Simulation summary

Cs2KMoBrF5 (I4mm), -3% biaxial strain in the (001) plane / HSE06 hybrid DFT / lowest optical phonon at the zone centre (negative if imaginary): 54.42 cm⁻¹
rhombohedral CsNdO2 (R-3m), at a pressure of 4 GPa / DFT (PBEsol) / lowest optical phonon at the zone centre (negative if imaginary): 54.22 cm⁻¹
tetragonal Au2In2BiSb (P-4m2), ε_biax = +1% in the (001) plane / PET-OMat-S (machine-learned potential) / lowest optical phonon at the zone centre (negative if imaginary): 38.23 cm⁻¹
Mn2C (I4/mcm) / r2SCAN meta-GGA / lowest optical phonon at the zone centre (negative if imaginary): 123.6 cm⁻¹